When ordered Hg₀.₆Zn₀.₄S in No. 119 is calculated with PBEsol, the atomic volume is 22.8 Å³/atom.

We ran PET-OMat-S (machine-learned potential) on Co₃NiHf₈ in No. 123 and found that its atomic volume is 17.8 Å³/atom.

When Mo₂Sr₂CP₂ in No. 12 is calculated with optB88-vdW, the calculated energy band gap is 0.00 eV.

We ran r2SCAN on In₂SnSe₂Te₂ in No. 44 and found that its calculated energy band gap is 0.00 eV.